Within r2SCAN, Cl at the (11-23)[1-100] symmetric tilt grain boundary of hcp Ru (energetically preferred interstitial position, 0.83 nm² of boundary area per solute atom) (remark: this method missed its lab check) is found to have a segregation energy from a substitutional site in bulk Ru (negative if bound) of -1.14 eV.